Computed values

We ran r²SCAN+rVV10 on ZrHf$_3$N (Cm) and found that its bulk modulus B is 140 GPa.

When Li2BaTe2 (I4/mmm) is calculated with DFT-r2SCAN, the bulk modulus B is 31 GPa.

When WCr2 (Fd-3m) is calculated with DFT-r2SCAN, the bulk modulus B is 296 GPa.

We ran DFT-r2SCAN on CoB (Pnma) and found that its bulk modulus B is 327 GPa.

When GaTeI (Pnma) is calculated with r²SCAN+rVV10, the bulk modulus B is 19 GPa.

When Ti$_{15}$PdS$_{32}$ (R3m) is calculated with DFT-r2SCAN, the bulk modulus B is 51 GPa.

We ran DFT-r2SCAN on InNiSc (Pmma) and found that its bulk modulus B is 100 GPa.

When MoSi2-type Au2Al (I4/mmm) is calculated with DFT-r2SCAN, the bulk modulus B is 150 GPa.

When FeCd$_8$Hg$_3$Te$_{12}$ (P1) is calculated with r²SCAN+rVV10, the bulk modulus B is 43 GPa.

We ran DFT-r2SCAN on BeNiP (F$\bar{4}$3m) and found that its bulk modulus B is 169 GPa.

We ran DFT-r2SCAN on NbMo2B4 (Immm) and found that its bulk modulus B is 315 GPa.

We ran DFT-r2SCAN on Cu2ZnSiSe2S2 (Pc) and found that its bulk modulus B is 77 GPa.

We ran r²SCAN+rVV10 on Pt3TlAs (P4mm) and found that its bulk modulus B is 144 GPa.

When Heusler MnCo$_2$Ge is calculated with DFT-r2SCAN, the bulk modulus B is 212 GPa.

We ran DFT-r2SCAN on Sc$_6$Se$_5$ (C2/m) and found that its bulk modulus B is 78 GPa.

When MoZr$_5$N$_6$ (C2/m) is calculated with DFT-r2SCAN, the bulk modulus B is 270 GPa.